{"compound": "bare Ta(110) slab", "system": "surface Ta atom (bonded to 10 Ta, and to Cl of the adsorbate; level with the adsorbate-free surface's top heavy atom; one of 3 alike) beside intact adsorbed SiMe3Cl, θ = 0.81 nm⁻²", "method": "r²SCAN ΔSCF on r²SCAN+rVV10 geometries", "remark": "its lab check passed, but had no case like this; at best metastable, as a reacted form is lower", "core-level Ta 4f7/2 binding energy (from the Fermi level, calibrated to one measured line) [eV]": 22.04, "core-level Ta 4f7/2 binding-energy shift (relative to the substrate's own line) [eV]": 0.47, "initial-state part of the Ta 4f7/2 shift (relative to the substrate's own line) [eV]": 0.61, "final-state (screening) part of the Ta 4f7/2 shift (relative to the substrate's own line) [eV]": -0.14}
{"compound": "bare θ-TaN(0001), ending in Ta", "system": "surface Ta atom (bonded to 3 N, and to O of the adsorbate; level with the adsorbate-free surface's top heavy atom; one of 2 alike) beside reacted HCOOH (split into CH2O (on Ta) and O (on Ta)), θ = 1.12 nm⁻²", "method": "PBEsol ΔSCF on r²SCAN+rVV10 geometries", "remark": "its lab check passed, but had no case like this; the surface is metastable, as it has a lower form; its calibration, in a metal, may not carry over; other products may be lower", "core-level Ta 4f7/2 binding energy (from the Fermi level, calibrated to one measured line) [eV]": 22.91}
{"compound": "amorphous HfO2 surface with OH at an areal density of 6.7 nm⁻²", "system": "Ta atom (in Cl4Ta; bonded to 4 Cl, and to 2 O of the surface) of the adsorbed product of the step O-H* + TaCl5 → O-TaCl4* + HCl, θ = 0.84 nm⁻²", "method": "r²SCAN ΔSCF on r²SCAN+rVV10 geometries", "remark": "its lab check passed, but had no case like this; one small patch, and a learned potential made the glass; its calibration, in a metal, may not carry over; the product may have lower forms; less sure for a transition metal in a compound", "core-level Ta 4f7/2 binding energy (from the vacuum level of the adsorbate-free surface, calibrated to one measured line) [eV]": 31.20}